DFT results

amorphous In-Zn-O with In:Zn = 1:3, O atom (bonded to 1 In and 3 Zn; 3.75 Å from the defect) at interstitial H (charge +1; as a hydroxyl; nearest metals Zn at 2.4 Å, Zn at 2.4 Å, Zn at 2.6 Å, Zn at 2.6 Å and In at 2.6 Å) by r2SCAN meta-GGA (remark: not checked against measurements; a learned potential made the glass; without the cell's charged background, about 0.2 eV higher per unit of positive charge; with the core hole its sign may differ) → initial-state O 1s core-level shift (CLS) from the mean O binding energy in the defect-free film 0.52 eV, change in the atom's initial-state O 1s binding energy on introducing the defect 0.00 eV
amorphous In2O3, O atom (bonded to 3 In; 3.33 Å from the defect) at interstitial H (charge -1; as a hydroxyl; nearest metals In at 2.6 Å, In at 2.7 Å, In at 2.8 Å, In at 3.5 Å and In at 3.6 Å) by r2SCAN meta-GGA (remark: not checked against measurements; a learned potential made the glass; the structure isn't a minimum in HSE06; it may ionize in a larger cell; metals trap two of the electrons, and in HSE06 such forms are almost never as stable as charge +1; includes a lasting rearrangement of the glass; without the cell's charged background, about 0.2 eV higher per unit of positive charge; with the core hole its sign may differ) → initial-state O 1s core-level shift (CLS) from the mean O binding energy in the defect-free film -0.10 eV, change in the atom's initial-state O 1s binding energy on introducing the defect 0.41 eV
amorphous 1:1:2 indium-gallium-zinc oxide, interstitial H (charge -1) by r2SCAN meta-GGA (remark: not checked against measurements; a learned potential made the glass; without the cell's charged background, about 0.2 eV higher per unit of positive charge; with the core hole its sign may differ; some sites include a lasting rearrangement of the glass; most sites probably have a lower form) → initial-state O 1s core-level shift (CLS) in binding energy versus the same atoms in the pristine host, averaged first over O within a 4 Å radius of the defect and then over 33 defect sites -0.12 eV, defect-induced change in the average initial-state 1s binding energy of the same oxygen atoms within 4 Å of the defect (minimum across 33 sites) -0.42 eV, initial-state chemical shift of the O 1s binding energy (average for neighbouring O atoms up to 4 Å from the defect, relative to their own defect-free values, upper end of the range over 33 sites) 0.10 eV
amorphous In-Ga oxide (In:Ga = 1:1), O atom (bonded to 3 In and 1 Ga; 3.67 Å from the defect) at an O vacancy holding one H (charge -1; as H on metal; the missing O was bonded to 3 In and 1 Ga; nearest metals Ga at 1.7 Å, In at 2.0 Å, In at 2.4 Å, In at 2.7 Å and In at 2.9 Å) by r2SCAN meta-GGA (remark: not checked against measurements; a learned potential made the glass; the structure isn't a minimum in HSE06; it may ionize in a larger cell; metals trap two of the electrons, and in HSE06 such forms are almost never as stable as charge +1; without the cell's charged background, about 0.2 eV higher per unit of positive charge; with the core hole its sign may differ) → initial-state O 1s core-level shift (CLS) from the mean O binding energy in the defect-free film -0.24 eV, change in the atom's initial-state O 1s binding energy on introducing the defect 0.03 eV
amorphous 3:1:1 indium-gallium-zinc oxide, O atom (bonded to 4 Zn; 3.77 Å from the defect) at interstitial H (charge -1; as a hydroxyl; nearest metals In at 2.3 Å, Zn at 2.3 Å, Zn at 2.6 Å, In at 2.7 Å and In at 2.8 Å) by r2SCAN meta-GGA (remark: not checked against measurements; a learned potential made the glass; it may ionize in a larger cell; metals trap two of the electrons, and in HSE06 such forms are almost never as stable as charge +1; without the cell's charged background, about 0.2 eV higher per unit of positive charge; with the core hole its sign may differ) → initial-state O 1s core-level shift (CLS) from the mean O binding energy in the defect-free film 0.69 eV, change in the atom's initial-state O 1s binding energy on introducing the defect 0.32 eV
Ga₂O₃ in the amorphous phase, O atom (bonded to 4 Ga; 2.53 Å from the defect) at an O vacancy (charge +2; the missing O was bonded to 3 Ga; nearest metals Ga at 1.4 Å, Ga at 2.0 Å, Ga at 2.3 Å, Ga at 2.7 Å and Ga at 3.3 Å) by r2SCAN meta-GGA (remark: not checked against measurements; a learned potential made the glass; without the cell's charged background, about 0.2 eV higher per unit of positive charge; with the core hole its sign may differ) → initial-state O 1s core-level shift (CLS) from the mean O binding energy in the defect-free film -0.04 eV, change in the atom's initial-state O 1s binding energy on introducing the defect 0.07 eV
amorphous 3:1:2 indium-gallium-zinc oxide, O atom (bonded to 1 Ga and 3 Zn; 3.12 Å from the defect) at an O vacancy with one H 2.8 Å away (charge -1; as H on metal; the missing O was bonded to 1 In, 1 Ga and 2 Zn; the metals nearest to the vacant site are Ga at 1.5 Å, In at 1.8 Å, Zn at 2.7 Å, Zn at 2.9 Å and Zn at 3.0 Å) by r2SCAN meta-GGA (remark: not checked against measurements; a learned potential made the glass; it may ionize in a larger cell; metals trap two of the electrons, and in HSE06 such forms are almost never as stable as charge +1; without the cell's charged background, about 0.2 eV higher per unit of positive charge; with the core hole its sign may differ) → initial-state O 1s core-level shift (CLS) from the mean O binding energy in the defect-free film 0.33 eV, change in the atom's initial-state O 1s binding energy on introducing the defect -0.06 eV
amorphous Ga-Zn-O with Ga:Zn = 5:1, O atom (bonded to 2 Ga and 1 Zn; 3.95 Å from the defect) at an O vacancy (charge +2; the missing O was bonded to 3 Ga; nearest metals Ga at 1.9 Å, Ga at 2.2 Å, Ga at 2.3 Å, Ga at 3.0 Å and Ga at 3.5 Å) by r2SCAN meta-GGA (remark: not checked against measurements; a learned potential made the glass; without the cell's charged background, about 0.2 eV higher per unit of positive charge; with the core hole its sign may differ) → initial-state O 1s core-level shift (CLS) from the mean O binding energy in the defect-free film 0.60 eV, change in the atom's initial-state O 1s binding energy on introducing the defect 0.50 eV
amorphous 1:4:1 indium-gallium-zinc oxide, O atom (bonded to 3 Ga; 2.71 Å from the defect) at interstitial H (charge -1; as H on metal; nearest metals Ga at 1.7 Å, Ga at 1.8 Å, Ga at 2.7 Å, Ga at 2.9 Å and Zn at 3.2 Å) by r2SCAN meta-GGA (remark: not checked against measurements; a learned potential made the glass; usually not the lowest form at this charge; without the cell's charged background, about 0.2 eV higher per unit of positive charge; with the core hole its sign may differ) → initial-state O 1s core-level shift (CLS) from the mean O binding energy in the defect-free film 0.42 eV, change in the atom's initial-state O 1s binding energy on introducing the defect 0.04 eV
amorphous In-Ga-Zn oxide (In:Ga:Zn = 5:1:3), O atom (bonded to 1 Ga and 3 Zn; 2.50 Å from the defect) at interstitial H (charge -1; as a hydroxyl; nearest metals Zn at 2.6 Å, Zn at 2.6 Å, In at 2.6 Å, In at 2.6 Å and Ga at 2.7 Å) by r2SCAN meta-GGA (remark: not checked against measurements; a learned potential made the glass; metals trap two of the electrons, and in HSE06 such forms are almost never as stable as charge +1; includes a lasting rearrangement of the glass; without the cell's charged background, about 0.2 eV higher per unit of positive charge; with the core hole its sign may differ) → initial-state O 1s core-level shift (CLS) from the mean O binding energy in the defect-free film 0.54 eV, change in the atom's initial-state O 1s binding energy on introducing the defect -0.09 eV
amorphous Ga-Zn oxide (Ga:Zn = 1:1), O atom (bonded to 3 Ga; 3.53 Å from the defect) at an O vacancy (charge +2; the missing O was bonded to 2 Ga and 1 Zn; nearest metals Ga at 2.7 Å, Ga at 3.2 Å, Ga at 3.3 Å, Zn at 3.4 Å and Ga at 3.5 Å) by r2SCAN meta-GGA (remark: not checked against measurements; a learned potential made the glass; includes a lasting rearrangement of the glass; without the cell's charged background, about 0.2 eV higher per unit of positive charge; with the core hole its sign may differ) → initial-state O 1s core-level shift (CLS) from the mean O binding energy in the defect-free film 0.43 eV, change in the atom's initial-state O 1s binding energy on introducing the defect 0.04 eV
amorphous In-Zn-O with In:Zn = 2:1, O atom (bonded to 3 In; to 3 In and 1 Zn without the defect; 3.84 Å from the defect) at interstitial H (charge -1; as a hydroxyl; nearest metals In at 2.4 Å, In at 2.7 Å, In at 2.7 Å, In at 2.8 Å and Zn at 2.8 Å) by r2SCAN meta-GGA (remark: not checked against measurements; a learned potential made the glass; the structure isn't a minimum in HSE06; it may ionize in a larger cell; metals trap two of the electrons, and in HSE06 such forms are almost never as stable as charge +1; without the cell's charged background, about 0.2 eV higher per unit of positive charge; with the core hole its sign may differ) → initial-state O 1s core-level shift (CLS) from the mean O binding energy in the defect-free film -0.44 eV, change in the atom's initial-state O 1s binding energy on introducing the defect -0.10 eV
amorphous Ga-Zn oxide (Ga:Zn = 2:1), O atom (bonded to 2 Ga and 1 Zn; 3.89 Å from the defect) at interstitial H (charge +1; as a hydroxyl; nearest metals Ga at 2.3 Å, Ga at 2.4 Å, Ga at 2.6 Å, Zn at 2.6 Å and Zn at 3.0 Å) by r2SCAN meta-GGA (remark: not checked against measurements; a learned potential made the glass; without the cell's charged background, about 0.2 eV higher per unit of positive charge; with the core hole its sign may differ) → initial-state O 1s core-level shift (CLS) from the mean O binding energy in the defect-free film 0.21 eV, change in the atom's initial-state O 1s binding energy on introducing the defect 0.46 eV
amorphous In-Zn-O with In:Zn = 1:5, O atom (bonded to 1 In and 3 Zn; 3.47 Å from the defect) at two interstitial H from a split H2 (charge 0; as one H on metal and a hydroxyl; the metals nearest to either H are Zn at 1.7 Å, Zn at 1.7 Å, Zn at 2.3 Å, Zn at 2.4 Å and Zn at 2.6 Å) by r2SCAN meta-GGA (remark: not checked against measurements; a learned potential made the glass; with the core hole its sign may differ) → initial-state O 1s core-level shift (CLS) from the mean O binding energy in the defect-free film 0.56 eV, change in the atom's initial-state O 1s binding energy on introducing the defect 0.25 eV
amorphous In-Ga-O with In:Ga = 1:2, O atom (bonded to 2 In and 2 Ga; 3.19 Å from the defect) at an O vacancy (charge +2; the missing O was bonded to 2 In and 1 Ga; nearest metals Ga at 2.2 Å, In at 2.5 Å, Ga at 2.5 Å, In at 2.9 Å and In at 3.5 Å) by r2SCAN meta-GGA (remark: not checked against measurements; a learned potential made the glass; without the cell's charged background, about 0.2 eV higher per unit of positive charge; with the core hole its sign may differ) → initial-state O 1s core-level shift (CLS) from the mean O binding energy in the defect-free film 0.46 eV, change in the atom's initial-state O 1s binding energy on introducing the defect 0.09 eV
amorphous 3:2:1 indium-gallium-zinc oxide, O atom (bonded to 2 In and 2 Ga; to 1 In and 2 Ga without the defect; 3.78 Å from the defect) at an O vacancy with one H 3.5 Å away (charge -1; as H on metal; the missing O was bonded to 1 Ga and 3 Zn; the metals nearest to the vacant site are Zn at 1.5 Å, Ga at 1.7 Å, Zn at 2.0 Å, In at 3.3 Å and Ga at 3.5 Å) by r2SCAN meta-GGA (remark: not checked against measurements; a learned potential made the glass; metals trap two of the electrons, and in HSE06 such forms are almost never as stable as charge +1; without the cell's charged background, about 0.2 eV higher per unit of positive charge; with the core hole its sign may differ) → initial-state O 1s core-level shift (CLS) from the mean O binding energy in the defect-free film -0.23 eV, change in the atom's initial-state O 1s binding energy on introducing the defect 0.10 eV
amorphous 2:1:2 indium-gallium-zinc oxide, O atom (bonded to 1 In and 3 Zn; 3.46 Å from the defect) at interstitial H (charge -1; as a hydroxyl; nearest metals Zn at 2.4 Å, In at 2.5 Å, Zn at 2.6 Å, Zn at 3.0 Å and In at 3.0 Å) by r2SCAN meta-GGA (remark: not checked against measurements; a learned potential made the glass; it may ionize in a larger cell; metals trap two of the electrons, and in HSE06 such forms are almost never as stable as charge +1; includes a lasting rearrangement of the glass; without the cell's charged background, about 0.2 eV higher per unit of positive charge; with the core hole its sign may differ) → initial-state O 1s core-level shift (CLS) from the mean O binding energy in the defect-free film -0.34 eV, change in the atom's initial-state O 1s binding energy on introducing the defect 0.08 eV
amorphous In-Zn-O with In:Zn = 1:2, O atom (bonded to 2 In and 1 Zn; to 3 In and 1 Zn without the defect; 3.85 Å from the defect) at interstitial H (charge +1; as a hydroxyl; nearest metals Zn at 2.4 Å, Zn at 2.5 Å, Zn at 2.5 Å, In at 2.6 Å and Zn at 2.6 Å) by r2SCAN meta-GGA (remark: not checked against measurements; a learned potential made the glass; without the cell's charged background, about 0.2 eV higher per unit of positive charge; with the core hole its sign may differ) → initial-state O 1s core-level shift (CLS) from the mean O binding energy in the defect-free film -0.14 eV, change in the atom's initial-state O 1s binding energy on introducing the defect 0.02 eV
amorphous In-Ga oxide (In:Ga = 2:1), O atom (bonded to 3 In; 2.92 Å from the defect) at an O vacancy holding one H (charge +1; as H on metal; the missing O was bonded to 2 In and 1 Ga; nearest metals Ga at 2.0 Å, In at 2.1 Å, In at 2.2 Å, In at 3.4 Å and In at 3.6 Å) by r2SCAN meta-GGA (remark: not checked against measurements; a learned potential made the glass; includes a lasting rearrangement of the glass; without the cell's charged background, about 0.2 eV higher per unit of positive charge; with the core hole its sign may differ) → initial-state O 1s core-level shift (CLS) from the mean O binding energy in the defect-free film -0.02 eV, change in the atom's initial-state O 1s binding energy on introducing the defect 0.06 eV
amorphous In-Ga-Zn oxide (In:Ga:Zn = 4:1:1), O atom (bonded to 2 In and 1 Ga; 3.52 Å from the defect) at an O vacancy holding two H (charge 0; as two H on metals; the missing O was bonded to 3 In; nearest metals In at 2.1 Å, In at 2.2 Å, In at 2.2 Å, In at 3.0 Å and In at 3.4 Å) by r2SCAN meta-GGA (remark: not checked against measurements; a learned potential made the glass; with the core hole its sign may differ) → initial-state O 1s core-level shift (CLS) from the mean O binding energy in the defect-free film -0.22 eV, change in the atom's initial-state O 1s binding energy on introducing the defect 0.01 eV
amorphous 2:3:1 indium-gallium-zinc oxide, O atom (bonded to 2 In, 1 Ga and 1 Zn; to 1 In, 2 Ga and 1 Zn without the defect; 3.51 Å from the defect) at interstitial H (charge +1; as a hydroxyl; nearest metals Ga at 2.5 Å, In at 2.6 Å, Zn at 2.7 Å, In at 2.8 Å and Ga at 2.8 Å) by r2SCAN meta-GGA (remark: not checked against measurements; a learned potential made the glass; without the cell's charged background, about 0.2 eV higher per unit of positive charge; with the core hole its sign may differ) → initial-state O 1s core-level shift (CLS) from the mean O binding energy in the defect-free film 0.00 eV, change in the atom's initial-state O 1s binding energy on introducing the defect 0.00 eV
amorphous In-Ga-O with In:Ga = 3:1, O atom (bonded to 1 In and 2 Ga; 3.63 Å from the defect) at interstitial H (charge -1; as a hydroxyl; nearest metals Ga at 2.3 Å, Ga at 2.4 Å, In at 2.8 Å, In at 3.0 Å and In at 3.1 Å) by r2SCAN meta-GGA (remark: not checked against measurements; a learned potential made the glass; it may ionize in a larger cell; metals trap two of the electrons, and in HSE06 such forms are almost never as stable as charge +1; without the cell's charged background, about 0.2 eV higher per unit of positive charge; with the core hole its sign may differ) → initial-state O 1s core-level shift (CLS) from the mean O binding energy in the defect-free film 0.47 eV, change in the atom's initial-state O 1s binding energy on introducing the defect 0.02 eV
amorphous 1:2:1 indium-gallium-zinc oxide, O atom (of a hydroxyl; neighbours Ga at 1.87 Å (which has 4 O), Zn at 2.28 Å (3 O), In at 2.41 Å (6 O); H at 0.973 Å; 0.97 Å from the defect) at interstitial H (charge -1; as a hydroxyl; nearest metals Zn at 2.2 Å, Ga at 2.2 Å, In at 2.7 Å, Zn at 2.8 Å and Ga at 3.1 Å) by r2SCAN meta-GGA (remark: not checked against measurements; a learned potential made the glass; metals trap two of the electrons, and in HSE06 such forms are almost never as stable as charge +1; without the cell's charged background, about 0.2 eV higher per unit of positive charge; with the core hole its sign may differ) → initial-state O 1s core-level shift (CLS) from the mean O binding energy in the defect-free film 0.75 eV, change in the atom's initial-state O 1s binding energy on introducing the defect 0.34 eV
amorphous 2:1:3 indium-gallium-zinc oxide, O atom (bonded to 2 In, 1 Ga and 1 Zn; 3.65 Å from the defect) at interstitial H (charge +1; as a hydroxyl; nearest metals In at 2.5 Å, In at 2.7 Å, In at 2.8 Å, Zn at 2.9 Å and Zn at 3.1 Å) by r2SCAN meta-GGA (remark: not checked against measurements; a learned potential made the glass; without the cell's charged background, about 0.2 eV higher per unit of positive charge; with the core hole its sign may differ) → initial-state O 1s core-level shift (CLS) from the mean O binding energy in the defect-free film 0.38 eV, change in the atom's initial-state O 1s binding energy on introducing the defect -0.01 eV